We ran HSE06 on interstitial O near the SiO2/Si0.5Ge0.5(001) interface, with Si0.5Ge0.5 strained to match Si (depth 0.9 Å in Si0.5Ge0.5 from interface 2, 1 Ge + 1 Si neighbours for q = 0, 2 Si for q = -2) (remark: one site in one model; one charge is only metastable; its rebonding leaves an atom further out short of a bond; its depth differs with its charge; this method missed its lab check; includes rebonding) and found that its vertical CTL from q = -1 to q = 0 with respect to the Si0.5Ge0.5 VBM is 0.28 eV, its reorganisation energy released in charge state 0 after vertical charge transition from -1 is 1.33 eV and its ΔQ between the relaxed geometries of charge states 0 and -1 is 19.7 amu^½ Å.

When a near-interface Si vacancy in a pseudomorphic Si0.5Ge0.5/Si(001) heterostructure (7.5 Å deep on the Si side of interface 1, 4 Si bonds at the site) is calculated with HSE06 (remark: one site in one model; one charge is only metastable; this method missed its lab check), the vertical CTL from q = +2 to q = +1 with respect to the Si0.5Ge0.5 VBM is -0.30 eV, the reorganisation energy released in charge state +1 after vertical charge transition from +2 is 0.11 eV and the ΔQ between the relaxed geometries of charge states +2 and +1 is 4.0 amu^½ Å.